{"formula": "tetragonal Zn2AuBaSi", "sg": "I4mm", "xc": "GGA-PBEsol", "second-order elastic constant C33 [GPa]": 105.7, "second-order elastic constant C44 [GPa]": 43.41, "ħω_p (directional average) [eV]": 5.196, "ωp (basal plane) [eV]": 5.011, "intraband plasma frequency ωp (E ∥ c) [eV]": 5.547, "direction-averaged ρλ [10⁻¹⁶ Ω m²]": 14.31}